Computed values

| compound | space group | method | result |
|---|---|---|---|
| BiBr3 | Cmcm | r2SCAN+D4 | electron density-of-states effective mass 0.55 m_0; minimum energy separation to the next conduction band for states near the CBM 0.89 eV; effective electron mass mn* in the direction of lowest mass 0.29 m_0; electron effective mass in the heaviest direction 1.50 m_0; energy separation to the next conduction band at the CBM 1.04 eV; DOS effective mass md* for holes 3.43 m_0 |
| Ge3(BO3)2 | R-3c | r2SCAN+rVV10 | electron density-of-states effective mass 10.05 m_0; effective electron mass mn* in the direction of lowest mass 2.18 m_0; electron effective mass in the heaviest direction 7.15 m_0; energy separation to the next conduction band at the CBM 0.03 eV; DOS effective mass md* for holes 11.59 m_0; mh* along the lightest direction 2.33 m_0 |
| WO2Cl2 | Fmm2 | r2SCAN+rVV10 | electron density-of-states effective mass 3.98 m_0; effective electron mass mn* in the direction of lowest mass 0.88 m_0; electron effective mass in the heaviest direction 5.92 m_0; energy separation to the next conduction band at the CBM 0.03 eV; DOS effective mass md* for holes 5.93 m_0; mh* along the lightest direction 1.10 m_0 |
| monoclinic TaSe₂Cl₂ | C2/m, #12 | r2SCAN+rVV10 | electron density-of-states effective mass 3.18 m_0; effective electron mass mn* in the direction of lowest mass 0.19 m_0; electron effective mass in the heaviest direction 13.3 m_0; energy separation to the next conduction band at the CBM 1.67 eV; DOS effective mass md* for holes 2.59 m_0; mh* along the lightest direction 0.67 m_0 |
| monoclinic NbS₂Cl₂ | C2/m, #12 | r2SCAN+D4 | electron density-of-states effective mass 2.45 m_0; minimum energy separation to the next conduction band for states near the CBM 0.43 eV; effective electron mass mn* in the direction of lowest mass 1.25 m_0; electron effective mass in the heaviest direction 3.97 m_0; energy separation to the next conduction band at the CBM 0.63 eV; DOS effective mass md* for holes 4.22 m_0 |
| tetragonal Zn₂(SO₄)S | I4̄2d, #122 | r²SCAN | electron density-of-states effective mass 0.38 m_0; effective electron mass mn* in the direction of lowest mass 0.34 m_0; electron effective mass in the heaviest direction 0.42 m_0; energy separation to the next conduction band at the CBM 2.32 eV; DOS effective mass md* for holes 10.31 m_0; mh* along the lightest direction 3.37 m_0 |
| tetragonal barium magnesium tin selenide BaMgSnSe₄ | I4̄, #82 | r2SCAN+rVV10 | electron density-of-states effective mass 0.55 m_0; effective electron mass mn* in the direction of lowest mass 0.50 m_0; electron effective mass in the heaviest direction 0.63 m_0; energy separation to the next conduction band at the CBM 1.99 eV; DOS effective mass md* for holes 1.08 m_0; mh* along the lightest direction 0.87 m_0 |
| orthorhombic rubidium peroxide (Rb₂O₂) | Immm, #71 | r²SCAN | electron density-of-states effective mass 1.13 m_0; effective electron mass mn* in the direction of lowest mass 0.62 m_0; electron effective mass in the heaviest direction 0.98 m_0; energy separation to the next conduction band at the CBM 2.13 eV; DOS effective mass md* for holes 2.91 m_0; mh* along the lightest direction 2.24 m_0 |